DFT results

GaN(10-10) (clean surface), etch step CF4(g) → CF3 (on 1 Ga and 1 N) + F (on 1 Ga) (CF4 breaking its C-F bond), 0.99 nm² surface cell by HSE06-D3(BJ)//r²SCAN+rVV10 => theoretical pre-reaction bandgap of the thin slab with surface states 2.82 eV, energy of the highest occupied state of the initial slab, referenced to vacuum -6.30 eV, slab LUMO energy vs. vacuum before the reaction step -3.49 eV, theoretical band gap of the thin slab at the transition state, including surface states 2.22 eV, theoretical bandgap of the thin slab with surface states in the adsorbed-product configuration 2.85 eV
clean tungsten (110) surface, reaction MoCl5 → MoCl4* + Cl* at a full inhibitor layer of hexafluoroacetylacetone (enol) (bound by Hhfac → C5HO2F6* + ½ H2; 2.0 per nm²), less one molecule per cell,, in-plane cell area 1.48 nm², pressure of the gas 10 Pa by transition-state theory on optB88-vdW//r²SCAN+rVV10 (remark: not checked against measurements; from a constrained structure, not a true saddle; with estimated vibrations) => log₁₀ of the net reaction rate per surface site (s⁻¹) at 250 °C, side reactions ignored 4.1, log₁₀ of the net reaction rate per surface site (s⁻¹) at 400 °C, side reactions ignored 4.0, log₁₀ of the net reaction rate per surface site (s⁻¹) at 550 °C, side reactions ignored 3.7
reaction CH2C* → CH2* + C* on Si-terminated ZrSi2(021) (axes c < a < b) by harmonic transition-state theory on r²SCAN+rVV10//rev-vdW-DF2 (remark: the same calculation in rev-vdW-DF2 missed its lab check on barriers) => log10 of the forward rate coefficient in s⁻¹ at 200 °C -1.5, log10 of the forward rate coefficient in s⁻¹ at 300 °C 1.0, log10 of the forward rate coefficient in s⁻¹ at 400 °C 2.8, log10 of the reverse reaction rate per site in s⁻¹ at unit coverages and 300 °C -4.3
polar orthorhombic (Pca21) Hf0.5Zr0.5O2 with Ga on 6.25% of the cation sites and compensating vacancies on 1.56% of the O sites, (111) film at +1% biaxial strain, one quasi-random Hf15Zr15Ga2O63 cell, uniform polarization reversal through the tetragonal structure by r²SCAN (remark: the same calculation in r2SCAN+rVV10 missed its lab check; the tetragonal structure is distorted; real films switch at far lower fields) => homogeneous-switching coercive field from the path's steepest slope, forward 6.7 MV/cm, intrinsic coercive field from the maximum slope of the switching path, backward 3.7 MV/cm